Simulation summary

the reaction star-C4* → CCC* + C* on Co/Si-terminated CoSi(100) (star-C4: three bare carbon atoms around a fourth) was studied in rev-vdW-DF2 (remark: not checked against measurements; the surface itself rearranges), where its ΔE of reaction with adsorbates at infinite separation equals 0.20 eV. Within PBEsol ΔSCF on r2SCAN+rVV10 geometries, an O atom (in C3H7O; bonded to C, and to Si of the surface) of reacted acetone (turned into C3H7O (with H from the slab, on Si)) on H/Si0.5Ge0.5(100)-(2×1) with two H per dimer, one on each atom (coverage 0.82 per nm²) (remark: not checked against measurements; one random arrangement of the alloy; other products may be lower) is found to have a core-level O 1s binding-energy shift (relative to O bonded to C in gaseous acetone) of -1.72 eV. The reaction Mo(C6H6)2 → Mo(C6H6)* + C6H6 on amorphous HfO2 surface bearing 6.7 OH groups per nm² (1.19 nm² cell, gas at 10 Pa) was studied in transition-state theory on rev-vdW-DF2//r2SCAN+rVV10 (remark: not checked against measurements; one patch of a glass that a learned potential made), where its Ea,des of the gaseous product at 250 °C (Arrhenius) equals 0.35 eV and its log10 of the first-order rate constant for desorption of the gaseous product in s⁻¹ at 250 °C equals 11.7. [NbO(NH2OH)(OH)3(H2O)](aq) (distorted octahedral, singlet, ligand bound by 1 O on N, protonated at amine N; ligand, in any protonation state: hydroxylamine) was studied in ωB97M-V/SMD//B3LYP-D4 with no outer waters, where its Wiberg bond order from Nb to the ligand's O on N equals 0.45, its Wiberg index of the niobium–oxo bond equals 1.77, its lowest Nb–OH WBI equals 0.66, its WBI_max(Nb–OH) equals 0.79 and its Nb–OH2 Wiberg bond index equals 0.15. An O atom (bonded to 1 In, 1 Ga and 1 Zn; 3.06 Å from the defect) at an O vacancy (charge 0; the missing O was bonded to 2 In and 2 Zn; nearest metals Zn at 1.7 Å, In at 1.8 Å, In at 2.0 Å, Zn at 2.4 Å and Zn at 3.1 Å) in a-In–Ga–Zn–O with cation ratio In:Ga:Zn = 5:1:6 was studied in LAK on r2SCAN geometries (remark: such values missed their lab check; a learned potential made the glass; the sign means little, as η is near 1), where its nuclear quadrupole coupling constant C_Q of ¹⁷O equals -3.46 MHz. the gas-phase dissociation AsH2(NMe2) → AsH(NMe2) + H was studied in ωB97M-V//ωB97X-D3(BJ) (remark: not checked against measurements), where its dissociation energy at 0 K equals 2.84 eV. Within r2SCAN-D4//ωB97X-D3(BJ), gaseous Ta(NMe2)4 (name: tetrakis(dimethylamido)tantalum) (remark: not checked against measurements) is found to have a vertical ionization energy of 4.93 eV and an IE_ad of 4.18 eV. Within r2SCAN meta-GGA, undoped tetragonal Hf0.5Zr0.5O2 (P42/nmc) with charge-uncompensated vacancies on 1.56% of O sites (stress-free, one quasi-random Hf16Zr16O63 cell) (remark: not checked against measurements) is found to have a computed band-gap energy (counting any defect levels) of 1.64 eV.